Computed values

crystal; symmetry; case; theory; result
MoRuAl; I4mm; -; DFT-PBEsol; DOS within ~0.4 eV of EF 0.499 states/eV per atom
Nb4Pt5; I4/mmm, #139; -; vdW-DF-cx; DOS within ~0.4 eV of EF 0.944 states/eV per atom
Ca8Bi5S; I-4; In substituting for Bi (site 1 of 2), 1 in 10; DFT (LDA); DOS within ~0.4 eV of EF 0.294 states/eV per atom
MoPt3; Pmmm, #47; Ni at the Pt position (Ni_Pt) (next to 4 Mo and 8 Pt), 16.7% Ni substitution; r²SCAN+rVV10+SOC; DOS within ~0.4 eV of EF 0.822 states/eV per atom
MgPdSi2Sr; I-4m2, #119; neutral missing Pd atom (V_Pd), 25-atom supercell; WC; DOS within ~0.4 eV of EF 0.329 states/eV per atom
Al3Ca2MgPt4; P-4m2, #115; Zn at the Mg position (Zn_Mg), 1-in-4 replacement; rMS-RPBEl; DOS within ~0.4 eV of EF 0.423 states/eV per atom
MgNiSc2; P4/mmm, #123; neutral missing Sc atom (V_Sc), 32-atom supercell; DFT-PBEsol; DOS within ~0.4 eV of EF 0.765 states/eV per atom
Ca3Cu4Ga4; I-42m, #121; Al at the Ga position (Al_Ga), 1-in-12 replacement; hybrid DFT (HSE06); DOS within ~0.4 eV of EF 0.382 states/eV per atom
RhTa4V3; P4/mmm, #123; -; DFT (r2SCAN); DOS within ~0.4 eV of EF 1.078 states/eV per atom
L12 FeNi3; -; Re at the Ni position (Re_Ni), 1-in-24 replacement; mTASK; "DOS within ~0.4 eV of EF 0.564 states/eV per atom; spin polarization around the Fermi energy -37.40 %; maximum site-projected spin moment 3.356 Bohr magnetons"
RhSn2; I4/mcm; -; hybrid DFT (HSE06); DOS within ~0.4 eV of EF 0.288 states/eV per atom
Ca8PtIn2; P-1; -; DFT (r2SCAN); DOS within ~0.4 eV of EF 0.686 states/eV per atom
LaMg9Y2; R-3m, #166; Sr at the La position (Sr_La), 1-in-4 replacement; DFT (r2SCAN); DOS within ~0.4 eV of EF 0.792 states/eV per atom
Mg2IrAl3; R-3m; neutral Ir vacancy, 24-atom cell; DFT-PBEsol; DOS within ~0.4 eV of EF 0.346 states/eV per atom
TiTa6W; Pm-3; Mn substituting for Ti, 1 in 4; rMS-RPBEl; "DOS within ~0.4 eV of EF 0.977 states/eV per atom; spin polarization around the Fermi energy 1.08 %; net spin magnetization integrated over the cell 3.837 Bohr magnetons; maximum site-projected spin moment 3.219 Bohr magnetons"
Ti5Si4; P41212; Zr substituting for Ti (14-fold site), 1 in 20; hybrid DFT (HSE06); DOS within ~0.4 eV of EF 0.452 states/eV per atom
Ge2Ru2Sr; I4/mmm, #139; As at the Ge position (As_Ge), 1-in-10 replacement; DFT (LDA); DOS within ~0.4 eV of EF 0.509 states/eV per atom
As4Hf2Ni2Pt2Ti; Pm, #6; Cu at the Ni position (Cu_Ni) (9-fold site), 1-in-6 replacement; r²SCAN+rVV10; DOS within ~0.4 eV of EF 0.338 states/eV per atom
HfZr5NbN7; R3m; neutral Zr vacancy (site 2 of 5), 42-atom cell; DFT (LDA); DOS within ~0.4 eV of EF 0.307 states/eV per atom
AsGe18S18Se17; -; 2D sheet; DFT (r2SCAN); DOS within ~0.4 eV of EF 0.215 states/eV per atom
Ge2HfSi6Ti3; C2, #5; Sb at the Ge position (Sb_Ge) (10-fold site), 1-in-6 replacement; hybrid DFT (HSE06); DOS within ~0.4 eV of EF 0.259 states/eV per atom
CaCu2MgP2; P-3m1, #164; neutral native Ca interstitial (Ca_i), 24-atom supercell; r²SCAN+rVV10; DOS within ~0.4 eV of EF 0.236 states/eV per atom
CoY2Zn; Fm-3m, #225; neutral antisite Co on the Zn sublattice (Co_Zn), 32-atom supercell; DFT (r2SCAN); "DOS within ~0.4 eV of EF 0.618 states/eV per atom; spin polarization around the Fermi energy 2.88 %; net spin magnetization integrated over the cell 5.595 Bohr magnetons; maximum site-projected spin moment 1.549 Bohr magnetons"
Ag6Au5Cu; Immm, #71; neutral missing Au atom (V_Au) (site 2 of 3), 36-atom supercell; DFT-PBEsol; DOS within ~0.4 eV of EF 0.272 states/eV per atom